First-principles data

[PET-OMAD-S (machine-learned potential)] rhombohedral Al4N3As (space group R-3m, no. 166): formation energy = -0.84 eV/atom